Calculated properties

We ran DFT (PBE) on In substituting for Sn (In_Sn) in ζ′-Au₅Sn (1 out of 4) and found that its a is 5.153 Å, its unit-cell parameter c is 14.86 Å, its doped-site bond distance d_avg, averaged over the 12 nearest neighbours is 2.987 Å and its relative change in volume per atom is -0.305 %.

When Ag3 Cu3 Sn2 (space group Pmm2, orthorhombic) (with -0.75% equibiaxial strain parallel to (100) in the ordered crystal's frame) is calculated with DFT-LDA, the a is 4.498 Å, the unit-cell parameter b is 5.672 Å and the unit-cell parameter c is 4.853 Å.

We ran PBE+D3(BJ) on Ta substituting for Nb in NbWS2Te2 (space group P3m1) (11.1% Ta) (remark: doubtful: the cells may differ in a second way, such as a distortion that only some of them made, so their differences needn't come from the stated change) and found that its a is 3.393 Å, its unit-cell parameter c is 12.92 Å, its doped-site bond distance d_avg, averaged over the 3 nearest neighbours is 2.409 Å and its relative change in volume per atom is 0.142 %.

When Bi substituting for Te (Bi_Te) in a sheet of Mo1 S1 Te1 (1 out of 12) is calculated with DFT (PBEsol), the a is 3.321 Å, the out-of-plane distance between the outermost atoms is 3.588 Å, the doped-site bond distance d_avg, averaged over the 3 nearest neighbours is 2.866 Å and the ΔA_atom/A_atom is 0.408 %.